Within r²SCAN+rVV10, intermetallic BaIn₂Bi (Cmcm, No. 63) is found to have a D(EF) with spin-orbit interaction of 0.40 per eV per atom. Y2CoRuSi2 (P-4m2) was studied in r2SCAN, where its K0 equals 109 GPa.